Calculated properties

the aqueous cleavage of the P-O bond of PO(OH)2-OSi(OH)3 (a cluster model of phosphosilicate glass) by F⁻, 3 further explicit waters, etchant at 1 mol/L, associative path; ωB97M-V/SMD//B3LYP-D4 (remark: this method missed its lab check); ΔE‡_elec(gas) contribution to ΔG‡ (25 °C): 87.2 kJ mol⁻¹; ΔΔG‡_solv (continuum model, 25 °C): 19.1 kJ mol⁻¹; zero-point correction to the Gibbs free energy barrier at 25 °C: 2.6 kJ mol⁻¹; thermal enthalpy component of the free energy barrier at 25 °C: -0.1 kJ mol⁻¹; entropy term (-TΔS) of the free energy barrier at 25 °C: 0.3 kJ mol⁻¹
HF-aided reaction of SiF3-N(SiH3)2 (SiN cluster model) with liquid water to break the Si-N bond, explicit solvation by 3 further H2O, 1 mol dm⁻³ etchant, by an associative mechanism; ωB97M-V/SMD//B3LYP-D4 (remark: this method missed its lab check; a structure keeps a stray imaginary mode; ωB97M-V's Si-N barriers are far below those from measured etch rates); ΔE‡_elec(gas) contribution to ΔG‡ (25 °C): 65.1 kJ mol⁻¹; ΔΔG‡_solv (continuum model, 25 °C): 8.3 kJ mol⁻¹; zero-point correction to the Gibbs free energy barrier at 25 °C: -4.3 kJ mol⁻¹; thermal enthalpy component of the free energy barrier at 25 °C: -1.9 kJ mol⁻¹; entropy term (-TΔS) of the free energy barrier at 25 °C: 3.8 kJ mol⁻¹
the aqueous oxidation of the Ge-Si bond of Ge(GeH3)2(OH)-SiH3 (a cluster model of SiGe) by HO2⁻, 3 further explicit waters, etchant at 1 mol/L, multistep oxidation; ωB97M-V/SMD//B3LYP-D4 (remark: this method missed its lab check; a lower path may exist; ωB97M-V's barriers for Ge and SiGe are far above those from measured etch rates); ΔE‡_elec(gas) contribution to ΔG‡ (25 °C): 24.4 kJ mol⁻¹; ΔΔG‡_solv (continuum model, 25 °C): 7.1 kJ mol⁻¹; zero-point correction to the Gibbs free energy barrier at 25 °C: -3.3 kJ mol⁻¹; thermal enthalpy component of the free energy barrier at 25 °C: -0.8 kJ mol⁻¹; entropy term (-TΔS) of the free energy barrier at 25 °C: 2.7 kJ mol⁻¹
breaking of the Si-C bond in a cluster model of SiC or SiCO, Si(CH2SiH3)(OH)2-CH2SiH3, through acid hydrolysis with H3O⁺ in water, 3 additional explicit water molecules, 1 M etchant, direct pathway without adduct formation; ωB97M-V/SMD//B3LYP-D4 (remark: this method missed its lab check; a lower path may exist; probably too high, as the hydronium must stay beside the bond); ΔE‡_elec(gas) contribution to ΔG‡ (25 °C): 45.9 kJ mol⁻¹; ΔΔG‡_solv (continuum model, 25 °C): 47.6 kJ mol⁻¹; zero-point correction to the Gibbs free energy barrier at 25 °C: 5.5 kJ mol⁻¹; thermal enthalpy component of the free energy barrier at 25 °C: -5.1 kJ mol⁻¹; entropy term (-TΔS) of the free energy barrier at 25 °C: 64.4 kJ mol⁻¹
aqueous-phase scission of the silicon–oxygen bond in Si(OH)3-OSiH3 (a molecular model for SiO2) by HF, explicit solvation by 4 further H2O, 1 mol dm⁻³ etchant, by an associative mechanism; ωB97M-V/SMD//B3LYP-D4 (remark: this method missed its lab check); ΔE‡_elec(gas) contribution to ΔG‡ (25 °C): -21.1 kJ mol⁻¹; ΔΔG‡_solv (continuum model, 25 °C): 1.1 kJ mol⁻¹; zero-point correction to the Gibbs free energy barrier at 25 °C: 17.1 kJ mol⁻¹; thermal enthalpy component of the free energy barrier at 25 °C: -5.5 kJ mol⁻¹; entropy term (-TΔS) of the free energy barrier at 25 °C: 66.3 kJ mol⁻¹
water-induced rupture of the Si–Si bond in the model SiGe cluster SiH(GeH3)(SiH3)-SiH3 in aqueous medium, 3 additional explicit water molecules, pure water, direct pathway without an adduct; ωB97M-V/SMD//B3LYP-D4 (remark: this method missed its lab check); ΔE‡_elec(gas) contribution to ΔG‡ (25 °C): 164.5 kJ mol⁻¹; ΔΔG‡_solv (continuum model, 25 °C): -58.7 kJ mol⁻¹; zero-point correction to the Gibbs free energy barrier at 25 °C: -8.3 kJ mol⁻¹; thermal enthalpy component of the free energy barrier at 25 °C: -1.4 kJ mol⁻¹; entropy term (-TΔS) of the free energy barrier at 25 °C: 47.0 kJ mol⁻¹
acid hydrolysis of the Si-O bond in Si(OCH3)2(CH2CH2CH3)-OCH3 by aqueous H3O⁺, explicit solvation by 3 further H2O, 1 mol dm⁻³ etchant, by an associative mechanism; ωB97M-V/SMD//B3LYP-D4 (remark: this method missed its lab check; probably too high, as the hydronium must stay beside the bond); ΔE‡_elec(gas) contribution to ΔG‡ (25 °C): -53.4 kJ mol⁻¹; ΔΔG‡_solv (continuum model, 25 °C): 62.1 kJ mol⁻¹; zero-point correction to the Gibbs free energy barrier at 25 °C: 14.7 kJ mol⁻¹; thermal enthalpy component of the free energy barrier at 25 °C: -3.4 kJ mol⁻¹; entropy term (-TΔS) of the free energy barrier at 25 °C: 63.0 kJ mol⁻¹
hydrolytic cleavage of the silicon–oxygen bond of the low-k organosilicate model compound Si(CH3)2(OH)-OSi(OH)3 by H3O⁺ in aqueous acid, explicit solvation by 3 further H2O, 1 mol dm⁻³ etchant, by an associative mechanism; ωB97M-V/SMD//B3LYP-D4 (remark: this method missed its lab check; probably too high, as the hydronium must stay beside the bond); ΔE‡_elec(gas) contribution to ΔG‡ (25 °C): 11.3 kJ mol⁻¹; ΔΔG‡_solv (continuum model, 25 °C): 10.6 kJ mol⁻¹; zero-point correction to the Gibbs free energy barrier at 25 °C: 14.3 kJ mol⁻¹; thermal enthalpy component of the free energy barrier at 25 °C: -3.7 kJ mol⁻¹; entropy term (-TΔS) of the free energy barrier at 25 °C: 62.6 kJ mol⁻¹
acid hydrolysis of the Si–N bond in the SiCN cluster model Si(CH2SiH3)(OH)2-NHSiH3 by aqueous H3O⁺, explicit solvation by 3 further H2O, 1 mol dm⁻³ etchant, by an associative mechanism; ωB97M-V/SMD//B3LYP-D4 (remark: this method missed its lab check; ωB97M-V's Si-N barriers are far below those from measured etch rates); ΔE‡_elec(gas) contribution to ΔG‡ (25 °C): -92.3 kJ mol⁻¹; ΔΔG‡_solv (continuum model, 25 °C): 61.7 kJ mol⁻¹; zero-point correction to the Gibbs free energy barrier at 25 °C: 13.3 kJ mol⁻¹; thermal enthalpy component of the free energy barrier at 25 °C: -6.7 kJ mol⁻¹; entropy term (-TΔS) of the free energy barrier at 25 °C: 68.9 kJ mol⁻¹
aqueous-phase scission of the aluminum–nitrogen bond in Al(OH)2(H2O)-NHAl(OH)2(H2O) (a molecular model for AlN) by H3PO4, 3 added explicit waters, c(etchant) = 1 mol/L, via initial addition of the new group to the metal; ωB97M-V/SMD//B3LYP-D4 (remark: this method missed its lab check; the metal has fewer neighbors than in many solids, so may react far more easily than its film; the metal may hold too few waters; ωB97M-V's barriers on metals are below measured ones; forms with a further bridge, which can be much lower, were left out); ΔE‡_elec(gas) contribution to ΔG‡ (25 °C): 27.6 kJ mol⁻¹; ΔΔG‡_solv (continuum model, 25 °C): 47.1 kJ mol⁻¹; zero-point correction to the Gibbs free energy barrier at 25 °C: -16.5 kJ mol⁻¹; thermal enthalpy component of the free energy barrier at 25 °C: 2.1 kJ mol⁻¹; entropy term (-TΔS) of the free energy barrier at 25 °C: -5.7 kJ mol⁻¹
Si-Si bond cleavage in SiH2(OH)-SiF3 (a cluster model of silicon) by F⁻ in aqueous solution, explicit solvation by 3 further H2O, 1 mol dm⁻³ etchant, by an associative mechanism; ωB97M-V/SMD//B3LYP-D4 (remark: this method missed its lab check); ΔE‡_elec(gas) contribution to ΔG‡ (25 °C): -109.8 kJ mol⁻¹; ΔΔG‡_solv (continuum model, 25 °C): 61.5 kJ mol⁻¹; zero-point correction to the Gibbs free energy barrier at 25 °C: 13.4 kJ mol⁻¹; thermal enthalpy component of the free energy barrier at 25 °C: -3.1 kJ mol⁻¹; entropy term (-TΔS) of the free energy barrier at 25 °C: 62.8 kJ mol⁻¹
the aqueous cleavage of the Ge-Sn bond of Ge(OH)3-SnH3 (a cluster model of GeSn) by OH⁻, 3 further explicit waters, etchant at 1 mol/L, associative path; ωB97M-V/SMD//B3LYP-D4 (remark: this method missed its lab check); ΔE‡_elec(gas) contribution to ΔG‡ (25 °C): -121.7 kJ mol⁻¹; ΔΔG‡_solv (continuum model, 25 °C): 133.2 kJ mol⁻¹; zero-point correction to the Gibbs free energy barrier at 25 °C: 3.5 kJ mol⁻¹; thermal enthalpy component of the free energy barrier at 25 °C: -5.1 kJ mol⁻¹; entropy term (-TΔS) of the free energy barrier at 25 °C: 65.6 kJ mol⁻¹
Ge–Si oxidation reaction between HO2⁻ and the GeH(SiH3)(OH)–SiH3 molecular cluster model of SiGe in aqueous solution, 3 more waters included explicitly, 1 mol dm⁻³ etchant, oxidation proceeds stepwise; ωB97M-V/SMD//B3LYP-D4 (remark: this method missed its lab check; ωB97M-V's barriers for Ge and SiGe are far above those from measured etch rates); ΔE‡_elec(gas) contribution to ΔG‡ (25 °C): -128.3 kJ mol⁻¹; ΔΔG‡_solv (continuum model, 25 °C): 101.3 kJ mol⁻¹; zero-point correction to the Gibbs free energy barrier at 25 °C: 7.1 kJ mol⁻¹; thermal enthalpy component of the free energy barrier at 25 °C: -0.7 kJ mol⁻¹; entropy term (-TΔS) of the free energy barrier at 25 °C: 54.6 kJ mol⁻¹
Si-Si bond cleavage in Si(SiH3)(OH)F-SiH3 (a cluster model of silicon) by F⁻ in aqueous solution, explicit solvation by 3 further H2O, 1 mol dm⁻³ etchant, by an associative mechanism; ωB97M-V/SMD//B3LYP-D4 (remark: this method missed its lab check); ΔE‡_elec(gas) contribution to ΔG‡ (25 °C): -112.6 kJ mol⁻¹; ΔΔG‡_solv (continuum model, 25 °C): 85.2 kJ mol⁻¹; zero-point correction to the Gibbs free energy barrier at 25 °C: 10.0 kJ mol⁻¹; thermal enthalpy component of the free energy barrier at 25 °C: -3.8 kJ mol⁻¹; entropy term (-TΔS) of the free energy barrier at 25 °C: 63.9 kJ mol⁻¹
the aqueous cleavage of the Ga-Sb bond of Ga(OH)2(H2O)-SbH2 (a cluster model of GaSb) by HF, 3 further explicit waters, etchant at 1 mol/L, a path on which the metal first binds the new group; ωB97M-V/SMD//B3LYP-D4 (remark: this method missed its lab check; the metal has fewer neighbors than in many solids, so may react far more easily than its film; the metal may hold too few waters; ωB97M-V's barriers on metals are below measured ones); ΔE‡_elec(gas) contribution to ΔG‡ (25 °C): 147.7 kJ mol⁻¹; ΔΔG‡_solv (continuum model, 25 °C): -28.7 kJ mol⁻¹; zero-point correction to the Gibbs free energy barrier at 25 °C: -14.8 kJ mol⁻¹; thermal enthalpy component of the free energy barrier at 25 °C: -3.3 kJ mol⁻¹; entropy term (-TΔS) of the free energy barrier at 25 °C: 7.9 kJ mol⁻¹
H3PO4-promoted aqueous-phase hydrolysis of the Si-O linkage in the SiF3-OSiH3 cluster representing SiO2, explicit solvation by 3 further H2O, 1 mol dm⁻³ etchant, by an associative mechanism; ωB97M-V/SMD//B3LYP-D4 (remark: this method missed its lab check); ΔE‡_elec(gas) contribution to ΔG‡ (25 °C): -43.6 kJ mol⁻¹; ΔΔG‡_solv (continuum model, 25 °C): 28.5 kJ mol⁻¹; zero-point correction to the Gibbs free energy barrier at 25 °C: 4.6 kJ mol⁻¹; thermal enthalpy component of the free energy barrier at 25 °C: -1.7 kJ mol⁻¹; entropy term (-TΔS) of the free energy barrier at 25 °C: 58.9 kJ mol⁻¹
aqueous cleavage of the Si-O bond of Si(CH3)-O at a corner of the cage Si4O6, whose other corners bear H (a cluster model of a low-k organosilicate) by water (helped by H3PO4), 3 additional explicit water molecules, 1 M etchant, direct pathway without adduct formation; ωB97M-V/SMD//B3LYP-D4 (remark: this method missed its lab check); ΔE‡_elec(gas) contribution to ΔG‡ (25 °C): -5.0 kJ mol⁻¹; ΔΔG‡_solv (continuum model, 25 °C): 25.3 kJ mol⁻¹; zero-point correction to the Gibbs free energy barrier at 25 °C: -1.9 kJ mol⁻¹; thermal enthalpy component of the free energy barrier at 25 °C: -0.2 kJ mol⁻¹; entropy term (-TΔS) of the free energy barrier at 25 °C: 58.3 kJ mol⁻¹
water attack on SiH(SiH3)2-H (a cluster analogue of silicon) with Si–H bond rupture in aqueous media, 1 further explicit water, in pure water, direct path with no adduct; ωB97M-V/SMD//B3LYP-D4 (remark: this method missed its lab check); ΔE‡_elec(gas) contribution to ΔG‡ (25 °C): 134.3 kJ mol⁻¹; ΔΔG‡_solv (continuum model, 25 °C): -7.8 kJ mol⁻¹; zero-point correction to the Gibbs free energy barrier at 25 °C: -1.7 kJ mol⁻¹; thermal enthalpy component of the free energy barrier at 25 °C: -5.2 kJ mol⁻¹; entropy term (-TΔS) of the free energy barrier at 25 °C: 44.8 kJ mol⁻¹
Si-O bond scission in Si(OSiH3)2(CH3)-OSiH3 (low-k SiCOH cluster model) by aqueous OH⁻ in the presence of N(CH3)4⁺, 1 M pre-complexed etchant, +3 explicit H2O, associative route; ωB97M-V/SMD//B3LYP-D4 (remark: this method missed its lab check); ΔE‡_elec(gas) contribution to ΔG‡ (25 °C): -56.6 kJ mol⁻¹; ΔΔG‡_solv (continuum model, 25 °C): 31.7 kJ mol⁻¹; zero-point correction to the Gibbs free energy barrier at 25 °C: 13.5 kJ mol⁻¹; thermal enthalpy component of the free energy barrier at 25 °C: -4.2 kJ mol⁻¹; entropy term (-TΔS) of the free energy barrier at 25 °C: 69.1 kJ mol⁻¹
the aqueous cleavage of the Si-N bond of Si(NHSiH3)2F-NHSiH3 (a cluster model of silicon nitride) by H2O2 (keeping its O-O bond), 3 further explicit waters, etchant at 1 mol/L, associative path; ωB97M-V/SMD//B3LYP-D4 (remark: this method missed its lab check; ωB97M-V's Si-N barriers are far below those from measured etch rates); ΔE‡_elec(gas) contribution to ΔG‡ (25 °C): -44.7 kJ mol⁻¹; ΔΔG‡_solv (continuum model, 25 °C): 39.4 kJ mol⁻¹; zero-point correction to the Gibbs free energy barrier at 25 °C: 13.2 kJ mol⁻¹; thermal enthalpy component of the free energy barrier at 25 °C: -6.5 kJ mol⁻¹; entropy term (-TΔS) of the free energy barrier at 25 °C: 69.4 kJ mol⁻¹
the aqueous cleavage of the W-O bond of WO2(OH)-OWO2OH (a cluster model of WO3) by HF with H3O⁺, 3 further explicit waters, etchant at 1 mol/L, its parts already together, a path on which the metal first binds the new group; ωB97M-V/SMD//B3LYP-D4 (remark: this method missed its lab check; the metal has fewer neighbors than in many solids, so may react far more easily than its film; the metal may hold too few waters; ωB97M-V's barriers on metals are below measured ones; forms with a further bridge, which can be much lower, were left out); ΔE‡_elec(gas) contribution to ΔG‡ (25 °C): 4.8 kJ mol⁻¹; ΔΔG‡_solv (continuum model, 25 °C): 48.0 kJ mol⁻¹; zero-point correction to the Gibbs free energy barrier at 25 °C: -2.9 kJ mol⁻¹; thermal enthalpy component of the free energy barrier at 25 °C: -0.7 kJ mol⁻¹; entropy term (-TΔS) of the free energy barrier at 25 °C: -0.2 kJ mol⁻¹
the aqueous oxidation of the Si-Si bond of Si(SiH3)2F-SiH3 (a cluster model of silicon) by H2O2, 3 further explicit waters, etchant at 1 mol/L, multistep oxidation; ωB97M-V/SMD//B3LYP-D4 (remark: this method missed its lab check); ΔE‡_elec(gas) contribution to ΔG‡ (25 °C): -4.0 kJ mol⁻¹; ΔΔG‡_solv (continuum model, 25 °C): 20.0 kJ mol⁻¹; zero-point correction to the Gibbs free energy barrier at 25 °C: 1.3 kJ mol⁻¹; thermal enthalpy component of the free energy barrier at 25 °C: -2.0 kJ mol⁻¹; entropy term (-TΔS) of the free energy barrier at 25 °C: 58.0 kJ mol⁻¹
HF2⁻ attack on SiH(SiH3)2-H (a cluster representing silicon) with Si–H cleavage in water, explicit solvation by 3 further H2O, 1 mol dm⁻³ etchant, by an associative mechanism; ωB97M-V/SMD//B3LYP-D4 (remark: this method missed its lab check); ΔE‡_elec(gas) contribution to ΔG‡ (25 °C): -31.0 kJ mol⁻¹; ΔΔG‡_solv (continuum model, 25 °C): 57.1 kJ mol⁻¹; zero-point correction to the Gibbs free energy barrier at 25 °C: 1.1 kJ mol⁻¹; thermal enthalpy component of the free energy barrier at 25 °C: 1.7 kJ mol⁻¹; entropy term (-TΔS) of the free energy barrier at 25 °C: 47.8 kJ mol⁻¹
Si(NH2)2F-N(SiH3)2 + H3PO4 reaction in water (Si–N bond breaking, silicon nitride cluster model), explicit solvation by 3 further H2O, 1 mol dm⁻³ etchant, by an associative mechanism; ωB97M-V/SMD//B3LYP-D4 (remark: this method missed its lab check; probably overstates the barrier, as another protonated group would leave first; ωB97M-V's Si-N barriers are far below those from measured etch rates); ΔE‡_elec(gas) contribution to ΔG‡ (25 °C): 74.0 kJ mol⁻¹; ΔΔG‡_solv (continuum model, 25 °C): -27.1 kJ mol⁻¹; zero-point correction to the Gibbs free energy barrier at 25 °C: -5.9 kJ mol⁻¹; thermal enthalpy component of the free energy barrier at 25 °C: -4.9 kJ mol⁻¹; entropy term (-TΔS) of the free energy barrier at 25 °C: 10.4 kJ mol⁻¹
aqueous-phase scission of the zirconium–oxygen bond in Zr(OH)2F-OZr(OH)3 (a molecular model for ZrO2) by HCl, route starting with metal binding of the new group, in 1 M pre-associated etchant with 3 extra explicit solvent waters; ωB97M-V/SMD//B3LYP-D4 (remark: this method missed its lab check; the metal has fewer neighbors than in many solids, so may react far more easily than its film; the metal may hold too few waters; ωB97M-V's barriers on metals are below measured ones; forms with a further bridge, which can be much lower, were left out); ΔE‡_elec(gas) contribution to ΔG‡ (25 °C): 64.7 kJ mol⁻¹; ΔΔG‡_solv (continuum model, 25 °C): -9.9 kJ mol⁻¹; zero-point correction to the Gibbs free energy barrier at 25 °C: -2.9 kJ mol⁻¹; thermal enthalpy component of the free energy barrier at 25 °C: -2.0 kJ mol⁻¹; entropy term (-TΔS) of the free energy barrier at 25 °C: 3.9 kJ mol⁻¹
the aqueous cleavage of the Si-O bond of Si(CH3)2(OH)-OSi(OH)3 (a cluster model of a low-k organosilicate) by F⁻, 3 further explicit waters, etchant at 1 mol/L, direct path with no adduct; ωB97M-V/SMD//B3LYP-D4 (remark: this method missed its lab check; a lower path may exist); ΔE‡_elec(gas) contribution to ΔG‡ (25 °C): -68.0 kJ mol⁻¹; ΔΔG‡_solv (continuum model, 25 °C): 84.1 kJ mol⁻¹; zero-point correction to the Gibbs free energy barrier at 25 °C: 18.1 kJ mol⁻¹; thermal enthalpy component of the free energy barrier at 25 °C: -6.0 kJ mol⁻¹; entropy term (-TΔS) of the free energy barrier at 25 °C: 71.2 kJ mol⁻¹
reaction of the TiO2 model cluster Ti(OH)3-OTi(OH)3 with two molecules of HF in water that breaks the Ti–O bond, route starting with metal binding of the new group, in 1 M pre-associated etchant with 3 extra explicit solvent waters; ωB97M-V/SMD//B3LYP-D4 (remark: this method missed its lab check; the metal has fewer neighbors than in many solids, so may react far more easily than its film; the metal may hold too few waters; ωB97M-V's barriers on metals are below measured ones; forms with a further bridge, which can be much lower, were left out); ΔE‡_elec(gas) contribution to ΔG‡ (25 °C): 109.6 kJ mol⁻¹; ΔΔG‡_solv (continuum model, 25 °C): -67.6 kJ mol⁻¹; zero-point correction to the Gibbs free energy barrier at 25 °C: -6.9 kJ mol⁻¹; thermal enthalpy component of the free energy barrier at 25 °C: -2.8 kJ mol⁻¹; entropy term (-TΔS) of the free energy barrier at 25 °C: 4.7 kJ mol⁻¹
aqueous-phase hydrolysis of the Ga-As linkage by water in the GaCl2(H2O)-AsH2 cluster representing GaAs, neat H₂O, hydrolytic route, 3 added explicit H₂O; ωB97M-V/SMD//B3LYP-D4 (remark: this method missed its lab check; the metal has fewer neighbors than in many solids, so may react far more easily than its film; the metal may hold too few waters; ωB97M-V's barriers on metals are below measured ones); ΔE‡_elec(gas) contribution to ΔG‡ (25 °C): 64.0 kJ mol⁻¹; ΔΔG‡_solv (continuum model, 25 °C): 10.0 kJ mol⁻¹; zero-point correction to the Gibbs free energy barrier at 25 °C: -11.1 kJ mol⁻¹; thermal enthalpy component of the free energy barrier at 25 °C: -3.9 kJ mol⁻¹; entropy term (-TΔS) of the free energy barrier at 25 °C: 9.0 kJ mol⁻¹
the aqueous oxidation of the Si-C bond of Si(OH)3-CH3 (a cluster model of a low-k organosilicate) by peracetic acid, 3 further explicit waters, etchant at 1 mol/L, multistep oxidation; ωB97M-V/SMD//B3LYP-D4 (remark: this method missed its lab check; probably too high, as this functional overestimates saddles with a long O-O bond); ΔE‡_elec(gas) contribution to ΔG‡ (25 °C): 93.8 kJ mol⁻¹; ΔΔG‡_solv (continuum model, 25 °C): 0.8 kJ mol⁻¹; zero-point correction to the Gibbs free energy barrier at 25 °C: 8.0 kJ mol⁻¹; thermal enthalpy component of the free energy barrier at 25 °C: -5.0 kJ mol⁻¹; entropy term (-TΔS) of the free energy barrier at 25 °C: 63.3 kJ mol⁻¹
aqueous Mo–O cleavage reaction between NH2OH (reacting at its O site) and MoO2(OH)-OMoO2OH (a molecular model of MoO3), 3 added explicit waters, c(etchant) = 1 mol/L, via initial addition of the new group to the metal; ωB97M-V/SMD//B3LYP-D4 (remark: this method missed its lab check; rough, as its top isn't a saddle; the metal has fewer neighbors than in many solids, so may react far more easily than its film; the metal may hold too few waters; ωB97M-V's barriers on metals are below measured ones; forms with a further bridge, which can be much lower, were left out); ΔE‡_elec(gas) contribution to ΔG‡ (25 °C): 24.6 kJ mol⁻¹; ΔΔG‡_solv (continuum model, 25 °C): 21.2 kJ mol⁻¹; zero-point correction to the Gibbs free energy barrier at 25 °C: -2.8 kJ mol⁻¹; thermal enthalpy component of the free energy barrier at 25 °C: -0.3 kJ mol⁻¹; entropy term (-TΔS) of the free energy barrier at 25 °C: 0.7 kJ mol⁻¹
Si-Si bond cleavage in SiH(SiH3)2-SiH3 (a cluster model of silicon) by NH3 in aqueous solution, 3 additional explicit water molecules, 1 M etchant, direct pathway without adduct formation; ωB97M-V/SMD//B3LYP-D4 (remark: this method missed its lab check); ΔE‡_elec(gas) contribution to ΔG‡ (25 °C): 139.3 kJ mol⁻¹; ΔΔG‡_solv (continuum model, 25 °C): -24.9 kJ mol⁻¹; zero-point correction to the Gibbs free energy barrier at 25 °C: -11.5 kJ mol⁻¹; thermal enthalpy component of the free energy barrier at 25 °C: 2.6 kJ mol⁻¹; entropy term (-TΔS) of the free energy barrier at 25 °C: 44.8 kJ mol⁻¹
the aqueous cleavage of the Si-H bond of SiH(SiH3)2-H (a cluster model of silicon) by water (helped by H3PO4), 3 further explicit waters, etchant at 1 mol/L, direct path with no adduct; ωB97M-V/SMD//B3LYP-D4 (remark: this method missed its lab check); ΔE‡_elec(gas) contribution to ΔG‡ (25 °C): 89.4 kJ mol⁻¹; ΔΔG‡_solv (continuum model, 25 °C): -3.6 kJ mol⁻¹; zero-point correction to the Gibbs free energy barrier at 25 °C: -5.2 kJ mol⁻¹; thermal enthalpy component of the free energy barrier at 25 °C: -1.3 kJ mol⁻¹; entropy term (-TΔS) of the free energy barrier at 25 °C: 54.5 kJ mol⁻¹